Simulation summary

- wurtzite AlN alloyed with B and Y at 16.7% and 16.7% of the cation sites, respectively, cell and ions relaxed to zero stress, single Al32B8Y8N48 SQS cell: r2SCAN meta-GGA (remark: the same calculation in HSE06 missed its lab check) computed band gap E_g (counting any defect levels) 2.72 eV
- aqueous cleavage of the Si-O bond of C6H18O3Si3 (SMILES C[Si]1(C)O[Si](C)(C)[O:2][Si:1](C)(C)O1, between its mapped atoms) by water, extra explicit H2O: 3, medium: pure water, path: associative, not the lowest found: PBE0-D3(BJ)/SMD//B3LYP-D4 (remark: this method missed its lab check) effective activation Gibbs energy at 25 °C (maximum rise above the lowest preceding minimum, reactants included) 145.8 kJ mol⁻¹